According to HSEsol, hexagonal LiNa2CuS2 in P-6m2 has a calculated band gap of 1.8 eV.
According to DFT (PBE), orthorhombic SbNbTe4 in Cmmm (remark: doubtful: it includes the strain energy of another functional's geometry) has a formation energy of 0.0 eV/atom.